First-principles data

## Ca3Ni4Sn4 intermetallic (I-43m, cubic), neutral nickel-site vacancy, 33-atom simulation cell, with respect to the elemental phases
PBEsol results
E_form: 0.88 eV

## Mg14ZnGa intermetallic (P-6m2, hexagonal), neutral zinc on the magnesium site (next to 1 Ga, 10 Mg and 1 Zn), 48-atom simulation cell, with respect to the elemental phases
PET-OMat-S (machine-learned potential) results
E_form: -0.03 eV

## MgZn7S7Te (P1, triclinic), neutral sulfur-site vacancy (site 6 of 7), 32-atom simulation cell, with respect to the elemental phases
r²SCAN-L results
remark: doubtful: it includes the strain energy of another functional's geometry
E_form: 3.92 eV

## LaY2Fe9 intermetallic (R-3m, rhombohedral), neutral iron on the yttrium site, 36-atom simulation cell, with respect to the elemental phases
HSE06 results
remark: doubtful: it includes the strain energy of another functional's geometry
E_form: -0.92 eV

## NaLi2BiBr6 (R3), neutral Li vacancy (site 2 of 2), 40-atom cell, from the pure elements
r²SCAN results
E_form: 4.23 eV

## ordered Ga0.4Al0.6 (R-3m, rhombohedral), neutral aluminum interstitial, supercell size: 65 atoms, chemical potential limit: Al-rich
BLYP results
remark: doubtful: it includes the strain energy of another functional's geometry
E_form: 2.18 eV

## FeCo4Al5 (P4/mmm), neutral Fe vacancy, 40-atom cell, from the pure elements
MACE-MPA-0 (machine-learned potential) results
E_form: 0.70 eV

## MgSc2In (Pmmm), neutral Mg interstitial, 32-atom cell, from the pure elements
r²SCAN results
E_form: 2.87 eV

## Sr3Rh2Zn intermetallic (R-3c, rhombohedral), neutral strontium interstitial, 24-atom simulation cell, with respect to the elemental phases
optB88-vdW results
remark: doubtful: it includes the strain energy of another functional's geometry
E_form: 1.60 eV

## Nb14WRh intermetallic (Cmmm, orthorhombic), neutral tungsten on the niobium site (site 4 of 6), 32-atom simulation cell, with respect to the elemental phases
r²SCAN+SOC results
remark: doubtful: it includes the strain energy of another functional's geometry
E_form: 0.28 eV

## tantalum molybdenum chromium carbide Ta2Mo3CrC6 (P3m1, trigonal), neutral tantalum-site vacancy (site 1 of 2), 48-atom simulation cell, with respect to the elemental phases
PBEsol results
E_form: 4.75 eV

## tungsten titanium molybdenum selenide W2TiMoSe8 (Pmm2, orthorhombic), neutral selenium-site vacancy (next to 2 Ti and 1 W), 24-atom simulation cell, with respect to the elemental phases
r²SCAN+rVV10 results
E_form: 2.12 eV